Calculated properties

- fluorinated monoclinic HfO2(001) surface with 7.6 bridging F atoms per nm², Si atom (bonded to 4 F, and to O of the surface) of intact adsorbed SiF4, adsorption density 0.95 nm⁻²: r²SCAN+rVV10 (remark: one of several forms of this termination; the surface is metastable, as it has a lower form; at best metastable, as a reacted form is lower) shortest Si–F bond length 1.57 Å, largest bond length d(Si–F) 1.83 Å, Si–O bond length to the surface 1.66 Å, vertical position with respect to the top non-H surface atom prior to adsorption 1.2 Å